Computed values

Within LDA, SiGe$_3$ [P$\bar{4}$m2] (+3.6% biaxial strain in the (001) plane) is found to have a volume of 22.1 Å³ per atom. Within r2SCAN, AlInO3 [P63/mmc] is found to have a volume of 10.9 Å³ per atom. Within PBE, HfS2 [P42/nmc] is found to have a volume of 20.4 Å³ per atom. Within PBE, GaScO3 [R3m] is found to have a volume of 11.9 Å³ per atom.